{"formula": "4H-SiC/SiO2 heterostructure formed on the polar faces (model no. 4)", "case": "Si atom (bonded to 4 C at 1.78 to 1.92 Å; 1.8 Å from the defect's centre; 1.4 Å into the 4H-SiC from the interface at the C face (000-1) of 4H-SiC) at a C dangling bond (backed by three Si) (charge -1; 0.9 Å into the 4H-SiC from the interface at the C face (000-1) of 4H-SiC) in a stack", "xc": "DFT-HSE06", "remark": "one small model of the interface", "intrinsic-atomic-orbital (IAO) charge of Si (ground state) [e]": 1.05}
{"formula": "alpha-quartz SiO2", "sg": "P3221", "case": "As on Si's site next to a vacancy of O, charge -1", "xc": "DFT-r2SCAN", "remark": "such values missed their lab check", "initial-state O 1s binding-energy shift from the perfect crystal (one atom 3.4 Å from the defect's centre, the lower in value of 2 sorts there) [eV]": -0.67, "initial-state O 1s binding-energy shift from the perfect crystal (one atom 3.4 Å from the defect's centre, the higher in value of 2 sorts there) [eV]": -0.57, "initial-state O 1s binding-energy shift from the perfect crystal (one atom 3.5 Å from the defect's centre) [eV]": -0.76, "initial-state O 1s binding-energy shift from the perfect crystal (one atom 3.7 Å from the defect's centre) [eV]": -0.62, "initial-state O 1s binding-energy shift from the perfect crystal (one atom 4.9 Å from the defect's centre) [eV]": -1.09}
{"formula": "zincblende Si0.5Ge0.5", "case": "nearest-neighbor C_Si–H_i pair, an ordered alloy, charge 0, spin 1/2, about C3v symmetry, nucleus: Ge with 4 Si at 2.39 to 2.40 Å, 7.54 Å from the atom with the most spin, mean of 3 alike", "xc": "r²SCAN on HSE06 geometries", "net spin on the atom (in its Voronoi cell) [electrons]": 0.007}
{"formula": "H-terminated Si(100)-(2×1) (one H per dimer atom)", "case": "C atom (in C3H7Cl2Si; bonded to 2 H, C and Si) of the adsorbed product of the step Si-H* + Si(nPr)Cl3 → Si-Si(nPr)Cl2* + HCl, coverage 0.85 per nm²", "xc": "r²SCAN on r²SCAN+rVV10 geometries", "remark": "the product may have lower forms", "Bader charge of C (ground state) [e]": -0.74, "Bader charge of C (with the core hole, counting its charge) [e]": -1.40, "adsorbate's gain of Bader electrons with the core hole (which overstates the charge transfer)": 0.43}